AlB7N6As2 (Pm) / PBE+D3(BJ) / density of states within about 0.4 eV of the Fermi energy: 0.116 states/eV per atom
WNi2Al (Fm-3m), in the TiNi2Al lattice / WC / net magnetic moment μ: 0.00 μB/atom
ZrMoN2 (R-3m), applied [0001]–[11-20] shear of +4.5% / GGA-PBE / nearest-neighbor distance averaged over all atoms: 2.186 Å / shortest Zr nearest-neighbour distance: 2.202 Å / longest Zr–X distance (X = first-shell neighbor): 2.274 Å
ScAgBr4 (P2/m), -1.6% axial strain in the [001] direction / PBE+D3(BJ) / a-axis lattice constant: 6.224 Å / lattice parameter b: 3.908 Å / length of lattice vector c: 6.894 Å / mass density: 4.680 g/cm³ / nearest-neighbor distance averaged over all atoms: 2.680 Å / shortest Sc nearest-neighbour distance: 2.627 Å